Simulation summary

At the r2SCAN, with the LDA for the positron, unrelaxed level, Li2ZrN2 (P-3m1) (vacancy: N) shows a nitrogen vacancy positron lifetime of 166 ps.